(101) surface of α-cristobalite SiO₂ with 4.9 Q³ silanols/nm², band of the skeletal bend at CH bonded to two C and Hf (mixed with the skeletal bend at C bonded to three C and Hf; Hf-C stretch of C bonded to three C and Hf; the 3rd highest in wavenumber of 3 such; 2 modes per cell) at the reacting site after the step O-H* + Hf(MeCp)2Me(OMe) → O-Hf(MeCp)2Me* + MeOH, lateral cell size 1.6 nm² by r2SCAN+rVV10 (remark: such values missed their lab check in r2SCAN+rVV10; the product may have lower forms) => lowest harmonic frequency in the band 358 cm-1, upper end of the band's harmonic frequency range 366 cm-1